Computed values

Within r2SCAN, Y5SnSe4 (space group I4/m, #87) is found to have a theoretical bandgap of 0.00 eV.
Within HSE06, the (10-10) Sc2Ir3Ga surface (space group P-3m1, #164) (d_slab = 11.5 Å) is found to have a theoretical bandgap of 0.00 eV.